Computed values

Calculations on a Ga atom (bonded to 4 O; 3.05 Å from the defect) at an O vacancy (charge +2; the missing O was bonded to 3 Ga and 1 Zn; nearest metals Ga at 2.1 Å, Zn at 2.3 Å, Ga at 2.4 Å, Ga at 2.4 Å and Ga at 3.1 Å) in amorphous InGaZnO4 of low density (5.53 g/cm³) with r2SCAN meta-GGA (remark: not checked against measurements; a learned potential made the glass; without the cell's charged background, about 0.2 eV higher per unit of positive charge; with the core hole its sign may differ) yield an initial-state chemical shift of the Ga 1s binding energy from its mean in the defect-free film of 0.39 eV and a ΔEB(Ga 1s, initial state) with respect to the same site in the defect-free cell of 0.26 eV.